Computed values

Crystal	Space group	Theory	Result
Li₂AgPdF₆	P1, no. 1	r2SCAN meta-GGA	me* 4.90 m₀
Sr₂U₂O₇	Imma, no. 74	r2SCAN+U	formation energy per atom -3.53 eV per atom
Ge2S5	P-1	r2SCAN+rVV10 shifted to the HSE06 gap	direct optical absorption onset E_onset at 1 μm⁻¹ 3.19 eV; calculated absorption onset relative to the band gap 0.21 eV; direct optical absorption onset E_onset at 10 μm⁻¹ 3.55 eV; direct optical absorption coefficient α at λ = 589 nm 0.00 per μm; ideal solar cell efficiency for a 0.5 μm thick absorber with direct absorption only 2.7 %
Eu₂AuGe₃	Fmmm, no. 69	r2SCAN meta-GGA	L* 74; CIE 1976 a* coordinate -3; CIELAB b* 1; chroma (C*ab) 3